At the PBE0 level, Pb4Zr2TiSnO12 (I4mm) shows a theoretical band gap of 4.1 eV.